Crystal  Functional  Result
junction between AlSb0.625P0.375 and GaSb0.75P0.25 on a (001) GaSb substrate  HSE06 + spin-orbit coupling  conduction band lineup (GaSb0.75P0.25 measured from AlSb0.625P0.375) -0.223 eV; valence band lineup (AlSb0.625P0.375 measured from GaSb0.75P0.25) -0.499 eV; theoretical Eg(AlP0.375Sb0.625) 1.12 eV; theoretical Eg(GaP0.25Sb0.75) 0.399 eV
junction between Ga0.3125In0.6875As and In0.6875Al0.125Ga0.1875As on a (001) In0.625Al0.375As substrate  HSE06 + spin-orbit coupling  conduction band lineup (In0.6875Al0.125Ga0.1875As measured from Ga0.3125In0.6875As) 0.160 eV; valence band lineup (Ga0.3125In0.6875As measured from In0.6875Al0.125Ga0.1875As) 0.0703 eV; theoretical Eg(In0.6875Ga0.3125As) 0.464 eV; theoretical Eg(In0.6875Al0.125Ga0.1875As) 0.694 eV
junction between β-Ga1.5In0.5O3 and β-Al0.25In0.25Ga1.5O3 on a (010) β-Ga1.5In0.5O3 substrate  a dielectric-dependent hybrid + spin-orbit coupling  conduction band lineup (β-Al0.25In0.25Ga1.5O3 measured from β-Ga1.5In0.5O3) 0.362 eV; theoretical Eg(β-Ga1.5In0.5O3) 4.40 eV; theoretical Eg(β-Al0.25In0.25Ga1.5O3) 4.74 eV
junction between GaP0.3125As0.6875 and Ga0.25Al0.75As on a (110) GaAs substrate  HSE06 + spin-orbit coupling  conduction band lineup (Ga0.25Al0.75As measured from GaP0.3125As0.6875) 0.124 eV; valence band lineup (GaP0.3125As0.6875 measured from Ga0.25Al0.75As) 0.326 eV; theoretical Eg(GaAs0.6875P0.3125) 1.50 eV; theoretical Eg(Al0.75Ga0.25As) 1.95 eV
junction between Ga0.5Al0.5P and Al0.0625Ga0.9375As0.8125P0.1875 on a (001) GaP substrate  HSE06 + spin-orbit coupling  conduction band lineup (Al0.0625Ga0.9375As0.8125P0.1875 measured from Ga0.5Al0.5P) 0.270 eV; valence band lineup (Ga0.5Al0.5P measured from Al0.0625Ga0.9375As0.8125P0.1875) -0.871 eV; theoretical Eg(Al0.5Ga0.5P) 2.21 eV; theoretical Eg(Al0.0625Ga0.9375As0.8125P0.1875) 1.61 eV
junction between AlSb0.3125As0.6875 and GaSb0.125As0.875 on a (001) AlAs0.875Sb0.125 substrate  HSE06 + spin-orbit coupling  conduction band lineup (GaSb0.125As0.875 measured from AlSb0.3125As0.6875) -0.271 eV; valence band lineup (AlSb0.3125As0.6875 measured from GaSb0.125As0.875) -0.218 eV; theoretical Eg(AlAs0.6875Sb0.3125) 1.45 eV; theoretical Eg(GaAs0.875Sb0.125) 0.956 eV
ZnTe/MgSe0.3125Te0.6875 on ZnTe(001)  HSE06 + spin-orbit coupling  conduction band lineup (MgSe0.3125Te0.6875 measured from ZnTe) -0.00675 eV; theoretical Eg(ZnTe) 1.99 eV; theoretical Eg(MgSe0.3125Te0.6875) 2.69 eV
junction between Si and Ge0.4375Si0.5625 on a (001) Si substrate  HSE06 + spin-orbit coupling  conduction band lineup (Ge0.4375Si0.5625 measured from Si) 0.149 eV; valence band lineup (Si measured from Ge0.4375Si0.5625) -0.456 eV; theoretical Eg(Si) 1.12 eV; theoretical Eg(Si0.5625Ge0.4375) 0.816 eV
junction between β-Al0.25In0.25Ga1.5O3 and β-Al0.75In0.5Ga0.75O3 on a (010) β-Al0.25In0.25Ga1.5O3 substrate  a dielectric-dependent hybrid + spin-orbit coupling  conduction band lineup (β-Al0.75In0.5Ga0.75O3 measured from β-Al0.25In0.25Ga1.5O3) 0.0111 eV; theoretical Eg(β-Al0.25In0.25Ga1.5O3) 4.94 eV; theoretical Eg(β-Al0.75In0.5Ga0.75O3) 4.96 eV
junction between Al0.375In0.625P and Al0.5625In0.4375As on a (001) GaP0.5Sb0.5 substrate  HSE06 + spin-orbit coupling  conduction band lineup (Al0.5625In0.4375As measured from Al0.375In0.625P) -0.152 eV; valence band lineup (Al0.375In0.625P measured from Al0.5625In0.4375As) -0.387 eV; theoretical Eg(In0.625Al0.375P) 2.16 eV; theoretical Eg(In0.4375Al0.5625As) 1.63 eV
junction between Al0.3125In0.6875As and Ga0.3125In0.6875As on a (001) Ga0.3125In0.6875As substrate  HSE06 + spin-orbit coupling  conduction band lineup (Ga0.3125In0.6875As measured from Al0.3125In0.6875As) -0.377 eV; valence band lineup (Al0.3125In0.6875As measured from Ga0.3125In0.6875As) -0.148 eV; theoretical Eg(In0.6875Al0.3125As) 0.982 eV; theoretical Eg(In0.6875Ga0.3125As) 0.457 eV
junction between Ga0.4375In0.5625As and Al0.5In0.5As on a (001) InP substrate  HSE06 + spin-orbit coupling  conduction band lineup (Al0.5In0.5As measured from Ga0.4375In0.5625As) 0.534 eV; valence band lineup (Ga0.4375In0.5625As measured from Al0.5In0.5As) 0.294 eV; theoretical Eg(In0.5625Ga0.4375As) 0.601 eV; theoretical Eg(In0.5Al0.5As) 1.43 eV